DFT results

Cu₂NiS₄ [Imma] | DFT-r2SCAN | cell volume per atom: 16.0 Å^3/atom
BaCr(PO₄)₂ [P3̄] | r2SCAN+U | cell volume per atom: 12.8 Å^3/atom